{"formula": "tetragonal HfO₆Pb₂Ti", "sg": "#123", "case": "under 2 GPa", "xc": "r²SCAN", "volume change [%]": -1.042}
{"formula": "nickeline (AsNi)", "sg": "#194", "case": "under 10 GPa", "xc": "GGA-PBEsol", "volume change [%]": -5.562}
{"formula": "NaMgAs", "sg": "P4/nmm", "case": "at 0.5 GPa", "xc": "GGA-PBEsol", "volume change [%]": -1.349}
{"formula": "WReO6", "sg": "P4/mmm", "case": "at 6 GPa", "xc": "GGA-PBE", "volume change [%]": -2.382}
{"formula": "α-BiFeO₃", "case": "under 7.5 GPa", "xc": "GGA-PBEsol", "volume change [%]": -5.750}
{"formula": "hexagonal Co₆Ge₃MgSi₃", "sg": "#187", "case": "under 1.5 GPa", "xc": "GGA-PBE", "volume change [%]": -0.846}
{"formula": "trigonal N₃Ti₂Zr", "sg": "#164", "case": "under 5 GPa", "xc": "GGA-PBEsol", "volume change [%]": -1.689}
{"formula": "trigonal C₃Nb₂W", "sg": "#164", "case": "under 5 GPa", "xc": "GGA-PBE", "volume change [%]": -1.498}
{"formula": "trigonal AgB₂LiSi₂", "sg": "#164", "case": "under 6 GPa", "xc": "GGA-PBE", "volume change [%]": -6.930}
{"formula": "tetragonal LaMgO₄Y", "sg": "#107", "case": "under 6 GPa", "xc": "r²SCAN", "volume change [%]": -3.549}
{"formula": "rhombohedral CaCeFe₂O₆", "sg": "#155", "case": "under 2 GPa", "xc": "GGA-PBEsol", "volume change [%]": -1.117}
{"formula": "tetragonal Pb₅STe₄", "sg": "#139", "case": "under 1.5 GPa", "xc": "GGA-PBEsol", "volume change [%]": -2.985}
{"formula": "tetragonal Bi₂IO₄Pr", "sg": "#123", "case": "under 8 GPa", "xc": "GGA-PBEsol", "volume change [%]": -9.468}
{"formula": "L10 AuCu", "case": "under 3 GPa", "xc": "GGA-PBE", "volume change [%]": -2.012}
{"formula": "tetragonal Ge₂W", "sg": "#139", "case": "under 4.5 GPa", "xc": "GGA-PBEsol", "volume change [%]": -2.209}
{"formula": "rhombohedral PbS₄SiZn", "sg": "#160", "case": "under 4.5 GPa", "xc": "PBE+D3(BJ)", "volume change [%]": -10.29}